First-principles data

With r2SCAN, we obtain for Bi replacing Sn (Bi(Sn)) (site 3 of 3) in Sr₂MgPt₂Sn₃ (#8) (1 of 12 replaced) a ΔE_sub of 0.48 eV.